DFT results

Y2In2GaN5 (R-3m) by MS-PBEl -> calculated bandgap 1.24 eV
LaMnSi2 (Cmcm) by PBEsol+DMFT -> calculated bandgap 0.00 eV
Zr4PdAg (Cmmm) by AM05 -> calculated bandgap 0.00 eV
InGa3Sb4 (P-43m) by GW (G₀W₀@HSE06) -> calculated bandgap 0.65 eV [lab value: Ga0.75In0.25Sb (alloy, F-43m): band gap 0.5 eV (polycrystal, 300 K, electrical and optical)]
CdHgSSe (P3m1) by AK13 -> calculated bandgap 0.66 eV
PtCu (P4/mmm), on the lattice of PtPd by LDA -> calculated bandgap 0.00 eV
NiPtAg2O4 (P2/m), uniaxial ε_[010] = +3%, ε⊥ = 0 by rSCAN -> calculated bandgap 0.45 eV
BaMgSbH (P3m1) by r²SCAN -> calculated bandgap 2.06 eV